When L10 PtZn (-3.6% equibiaxial strain in (001), other strain components zero) is calculated with PBE (remark: without LO-TO splitting), the highest-frequency Γ mode without LO–TO splitting is 230 cm-1.

When La2Co2GaAs in Imm2 is calculated with optB88-vdW, the atomic volume is 21.0 Å³ per atom.

We ran PBE+D3(BJ) on an ultrathin sheet of SnO and found that its E_vac − E_VBM is 5.41 eV.

We ran LAK on TiVO4 in #119 (pressure: 16 GPa) and found that its net spin moment is 0.17 Bohr magnetons per atom.

We ran PBEsol on ordered BaZr0.5Ti0.5O3 in #123 and found that its lattice parameter along the a axis is 4.106 angstrom, its c-axis lattice parameter is 8.141 angstrom, its mass per unit volume is 6.169 g cm⁻³, its mean nearest-neighbour distance is 2.175 angstrom, its minimum first-shell distance around Ba is 2.832 angstrom and its maximum first-shell bond length around barium is 2.951 angstrom.

When Ti2NbN3 in #71 is calculated with SevenNet-l3i5 (machine-learned potential), the GH is 120.4 GPa and the E_VRH is 319.0 GPa.

When Sc2GaN3 in I4/mmm (-2.4% uniaxial strain along [001]) is calculated with PET-OMat-S (machine-learned potential), the frequency of the lowest Γ-point optical mode (negative values denote imaginary frequencies) is -102.5 cm-1.

When CuAu-ordered Ga0.5Al0.5N (uniaxial strain ε = +1.5% along [001]) is calculated with LDA, the atomic volume is 10.7 Å³ per atom.

We ran PBEsol on NbGeSb in #129 (uniaxial strain ε = -1.5% along [110]) and found that its average transverse strain is 0.252 %.

When ZrSi in Fm-3m (on the lattice of ZrAs) is calculated with rVV10, the bulk modulus is 91 GPa.

When ordered Ga0.75In0.125Al0.125N in #111 (under biaxial strain of -0.5% in the (001) plane) is calculated with GFN1-xTB (tight binding), the strain energy per atom is 0.284 meV atom⁻¹ and the half-trace of the in-plane stress tensor (compression negative) is -0.696 GPa.

We ran LDA on Li6In5Al in #156 (pressure: 2.5 GPa) and found that its DOS near EF (about ±0.4 eV) is 0.152 states/eV per atom.

When K3LaI6 in Fm-3m (on the lattice of K3LaBr6) is calculated with r2SCAN, the CBM effective mass is 0.74 m_0.

When GaY2N3 in P3m1 is calculated with LDA, the harmonic mean of the directional hole effective masses is 2.261 m_0.

We ran PBE on Al2PBr in R-3m and found that its lattice parameter along the a axis is 3.785 angstrom, its c-axis lattice parameter is 20.07 angstrom, its mass per unit volume is 3.298 g cm⁻³, its mean nearest-neighbour distance is 2.654 angstrom, its minimum first-shell distance around Al is 2.540 angstrom and its maximum first-shell bond length around aluminum is 2.540 angstrom.

We ran PET-OMat-S (machine-learned potential) on D022-TiGa3 in I4/mmm (+0.8% biaxial strain in the (100) plane) and found that its strain energy per atom is 0.893 meV atom⁻¹ and its half-trace of the in-plane stress tensor (compression negative) is 1.127 GPa.

We ran CHGNet 0.3.0 (machine-learned potential) on SnSi2 in #156 (under biaxial strain of -3.6% in the (0001) plane) (remark: doubtful: it relaxed to a cell whose proportions differ from the given one's by over 8%) and found that its strain energy per atom is 13.91 meV atom⁻¹ and its half-trace of the in-plane stress tensor (compression negative) is -2.536 GPa.

When ordered In0.4Ga0.4Al0.2P in #160 is calculated with HSEsol, the calculated E_gap is 1.57 eV.

We ran PBE on α-quartz SiO2 (-1.5% equibiaxial strain in (0001), other strain components zero) and found that its total (electronic + ionic) dielectric constant is 4.6. In the lab, unstrained SiO2 (hexagonal, P3121) shows a static permittivity of 4.5 (at 1 MHz).

We ran PBEsol on PtNiGa2 in #123 (remark: without LO-TO splitting) and found that its highest-frequency Γ mode without LO–TO splitting is 227 cm-1.

We ran PBE on AuCuPb4Sn4 in C2 and found that its DOS near EF (about ±0.2 eV) is 0.476 states/eV per atom.

We ran MACE-MPA-0 (machine-learned potential) on CsInS2 in #140 and found that its enthalpy of formation is -0.91 eV atom⁻¹.

We ran PBEsol on Cs4PtPd in #166 and found that its atomic volume is 43.5 Å³ per atom.

When GeSi2O6 in #5 is calculated with GLLB-SC, the CBM effective mass is 0.60 m_0.